Within r2SCAN, rock-salt YP is found to have a density of 4.34 g/cm³, a cohesive energy of 5.62 eV/atom and a states at Fermi level of 0.073 per eV per atom. Experimentally, YP (Fm-3m) has a density of 4.388 g/cm³ (X-ray) and a cohesive energy of 5.446 eV per atom (heats of formation).
Within r2SCAN+U, Sr2FeRhO6 in C2/m is found to have an energy of formation of -2.11 eV per atom.